Formula & Symmetry & Case & Theory & Surface energy σ [J/m²] & expt. \\
\hline
Zn2GeSiP4 & I-4 & (211) surface & r2SCAN+rVV10 & 1.18 & - \\
Mg & P4132 & (210) surface & r2SCAN+rVV10 & 0.82 & Mg (P63/mmc): mean surface energy 0.79 J/m² \\
A15 AuTa$_3$ & Pm$\bar{3}$n, cubic & (211) facet & r2SCAN & 2.42 & - \\
potassium lanthanum sulfide (KLaS$_4$) & P4/nbm, tetragonal & (102) facet & r2SCAN+rVV10 & 0.56 & - \\